## FeSi-type RuGe
r2SCAN+rVV10 results
volume: 14.2 Å³ per atom

## GdHBrF (R-3m)
r2SCAN+rVV10 results
volume: 16.9 Å³ per atom

## ScZrFe4 (F-43m)
DFT (r2SCAN) results
volume: 14.7 Å³ per atom

## BiPd2Te2 (P63/mmc)
r2SCAN+rVV10 results
volume: 23.8 Å³ per atom

## Mn3Co2RhAs3 (Amm2)
DFT (r2SCAN) results
volume: 13.8 Å³ per atom

## Zr2PSe2 (P63mc)
vdW-DF-cx results
volume: 21.9 Å³ per atom

## Ca2P2S6 (P21/c)
DFT (r2SCAN) results
volume: 22.1 Å³ per atom

## Ag7Cd6 (R-3m)
r2SCAN+rVV10 results
volume: 19.1 Å³ per atom